| Compound | System | Method | Result |
|---|---|---|---|
| solid Cr(C10H16Si)(CO)3 (C10H16Si has SMILES Cc1ccc([Si](C)(C)C)cc1) | molecular crystal, space group P21/c, 4 formula units per primitive cell | rev-vdW-DF2 | mean Cr-C bond length 2.091 Å; shortest intermolecular C-H contact 2.71 Å; shortest intermolecular O-H contact 2.46 Å; shortest intermolecular H-H contact 2.28 Å; shortest intermolecular Cr-O contact 4.05 Å |
| solid Cr(C10H15N)(CO)3 (C10H15N has SMILES CC(c1ccccc1)N(C)C) | molecular P212121 phase with a 4-formula-unit primitive cell | rev-vdW-DF2 | mean Cr-C bond length 2.090 Å; shortest intermolecular O-H contact 2.18 Å; shortest intermolecular N-H contact 2.35 Å; shortest intermolecular C-H contact 2.77 Å; shortest intermolecular Cr-O contact 4.37 Å |